r²SCAN gives CuCrTe₂ (space group R3̄m) a V/N of 27.5 Å3/atom.